Within HSE06, the C_O–Sc_Zr center in monoclinic ZrO2 (charge +1, spin 1, on the O site with 3 Zr at a mean 2.09 Å, about C1 symmetry, nucleus: Zr with 6 O at 2.04 to 2.33 Å and 1 C at 2.46 Å, 2.46 Å from the atom with the most spin) (remark: the isotropic part is numerically unsure by about 3 MHz; the isotropic part lacks core polarization) is found to have a ⁹¹Zr principal hyperfine coupling constant of smallest magnitude of -23.5 MHz, a ⁹¹Zr principal hyperfine coupling constant of intermediate magnitude of -23.9 MHz and a largest-magnitude principal value of the ⁹¹Zr hyperfine tensor of -39.7 MHz.
Within B3LYP-D4/C-PCM, the second intermediate in the aqueous cleavage of the Si-O bond of SiF3-OTi(OH)3 (a cluster model of a silicate of Ti) by OH⁻ (3 further explicit waters, etchant at 1 mol/L, associative path; at this point: adduct) is found to have a length of the Si–O bond to the leaving group of 1.747 Å.